| Compound | Space group | System | Method | Remark | Result |
|---|---|---|---|---|---|
| B<sub>2</sub>PSb | R3m | Si<sub>P</sub> (site 2 of 2), 1 in 18 | HSE06 | - | computed largest energy gap near the Fermi level 0.905 eV; computed energy separation between the highest filled and lowest empty states 0.000 eV |
| NaHg | Cmcm | (001) surface, 7.7 Å film | r2SCAN+D4 | doubtful | vacuum work function 2.9 eV |
| Rh<sub>4</sub>PdAl<sub>5</sub> intermetallic | P4/mmm | (110)-oriented surface, 4.2 Å film | PBEsol | - | E<sub>surf</sub> 2.1 J m⁻² |
| AgAu<sub>3</sub>Sb (silver gold antimonide) | C2/c | - | HSE06 | - | DOS within ~0.4 eV of E<sub>F</sub> 0.279 states/eV per atom |